DFT results

According to r²SCAN, Pu<sub>3</sub>PbK<sub>4</sub>O<sub>12</sub> [No. 229] has a magnetic moment on the plutonium atom of 1.94 μB.
At the r²SCAN level, Ni<sub>8</sub>MgLaB<sub>2</sub> [No. 191] shows a resistivity–mean free path product along the worst axis of 42.9 ×10⁻¹⁶ Ω m².
According to r2SCAN+rVV10, C<sub>13</sub>H<sub>8</sub>N<sub>3</sub>O<sub>7</sub>Re [No. 2] has a principal component of the electric field gradient at the rhenium site of 10.8 ×10²¹ V/m², an EFG asymmetry (Re) of 0.30, an absolute value of eQV_zz/h at the rhenium nucleus of 506 MHz and a highest nuclear quadrupole resonance frequency of rhenium of 149 MHz.
According to r²SCAN, Mo<sub>2</sub>Zr [No. 194] has a closest Mo–Mo contact distance of 2.67 Å and a nearest-neighbour bond length d(Zr–Mo) of 3.08 Å.
According to r2SCAN+rVV10 shifted to the HSE06 gap, C<sub>12</sub>H<sub>11</sub>ClN<sub>4</sub>O<sub>2</sub>Pd [No. 12] has a theoretical energy difference ΔE (absorption onset minus band gap) of 0.01 eV, an absorption threshold for vertical transitions at α = 10 μm⁻¹ of 2.45 eV, a 589 nm absorption coefficient due to k-conserving transitions of 0.00 per μm and an ideal PCE at 0.5 μm absorber thickness (direct transitions only) of 11.3 %.
According to r²SCAN, Ga<sub>3</sub>Pd<sub>2</sub>Sc<sub>2</sub> [No. 12] has a resistivity–mean free path product along the worst axis of 27.0 ×10⁻¹⁶ Ω m².
According to r²SCAN, GaZnAu<sub>14</sub> [No. 65] has a 400–700 nm absorption cross section per volume of a sphere in water in the small-particle limit of 28 μm²/μm³ and a 700–1350 nm absorption cross section per volume of a sphere in water in the small-particle limit of 1.5 μm²/μm³.
According to r²SCAN, Al<sub>2</sub>Ni<sub>4</sub>HfLa [No. 187] has a Drude plasma energy ħΩ_p of 3.81 eV, an rms band velocity at the Fermi level of 3.44 ×10⁵ m/s, a resistivity–mean free path product (ρλ) of 13.9 ×10⁻¹⁶ Ω m², a minimum unscreened plasma frequency of 2.18 eV, a maximum plasma frequency of 4.41 eV and a ρλ along the most favorable axis of 10.5 ×10⁻¹⁶ Ω m².